Mo2S2SeTe (P3m1), -2% uniaxial strain along [0001] / PBE+D3(BJ) / average Poisson strain: 0.131 %
ordered Hf₀.₅Ti₀.₅B₂ (#191), +3.6% uniaxial deformation along [0001] / r²SCAN / average Poisson strain: -0.541 %
Cd2ZnTe3 (I-4m2), -2% uniaxial strain along [001] / PBEsol / average Poisson strain: 0.804 %
Sc3InN4 (R-3m), +0.75% uniaxial strain along [1-100] / PBE / average Poisson strain: -0.156 %
ordered Ni₃Ge₀.₅Si₀.₅ (#123), +1% uniaxial deformation along [001] / PBE / average Poisson strain: -0.334 %
Cs₂HF (#166), +1.2% uniaxial deformation along [0001] / PBE / average Poisson strain: -0.331 %
CrHf4NbN6 (P-3m1), +2.4% uniaxial strain along [0001] / PBEsol / average Poisson strain: -0.764 %
Zr₂GeSiO₈ (#143), +0.75% uniaxial deformation along [11-20] / PBEsol / average Poisson strain: -0.222 %
Nb₂FeAlBa₄O₁₂ (#38), +4.5% uniaxial deformation along [010] / PBE / average Poisson strain: -1.413 %
trigonal tellurium (#152), +0.75% uniaxial deformation along [1-100] / PBEsol / average Poisson strain: -0.200 %
CuCoAl₂ (#123), +0.8% uniaxial deformation along [110] / PBEsol / average Poisson strain: -0.263 %
ordered Cd₀.₅Zn₀.₅S (#156), +1% uniaxial deformation along [0001] / PBEsol / average Poisson strain: -0.308 %
cristobalite-type BPO4 (I-4), -1% uniaxial strain along [110] / PBE / average Poisson strain: 0.093 %
ordered Al₀.₂Sc₀.₈N (#87), +1.5% uniaxial deformation along [001] / PBEsol / average Poisson strain: -0.312 %
ordered Hf₀.₅Zr₀.₅O₂ (#115), -1.6% uniaxial deformation along [001] / PBE / average Poisson strain: 0.162 %
ordered ZnSe₀.₅Te₀.₅ (#156), -3.6% uniaxial deformation along [0001] / r²SCAN / average Poisson strain: 0.890 %